Calculated properties

amorphous Si3N4 film surface with NH2 and NH site densities of 4.3 and 4.3 nm⁻², respectively, reaction N-H* + Mo(NMe2)4 → N-Mo(NMe2)3* + HNMe2 (Mo(NMe2)4 = tetrakis(dimethylamido)molybdenum), 1.16 nm² cell | ωB97M-V//r²SCAN+rVV10 (remark: not checked against measurements; its edge-sharing tetrahedra may be unusually reactive; one patch of a glass that a learned potential made; the slab has a lower form) | E(separated products) − E(separated reactants): -0.53 eV
decomposition of surface-bound CH2C(CH2)NH2 to surface-bound CH2C(CH2)NH and hydrogen adatom on Cu(111) | rev-vdW-DF2 | N-H bond length in the transition state (breaking bond): 1.66 Å | ν‡ (magnitude of the imaginary frequency, fixed slab): 1028 1/cm | Q_ads^TS (Bader, net): -0.51 e | ZPVE correction to the forward barrier height: -0.24 eV
interstitial C in the Ir(100) subsurface, 1.7 C atoms/nm², most stable site up to 2.15 Å deep | rev-vdW-DF2 (remark: the real surface reconstructs, unlike this one) | greatest distance moved by a host atom: 1.01 Å | host-lattice strain energy: 2.07 eV
Ge, Bi(Ge)-v(Ge) pair, net spin 2 μB at charge -1 and 1 μB at charge -2 | DD-r²SCAN (remark: the spin is unsure; depends on the cell's size; such values missed their lab check) | luminescence band width at 0 K for capture of an electron by the defect with charge -1: 0.06 eV | emission FWHM at 0 K for hole capture in charge state -2: 0.04 eV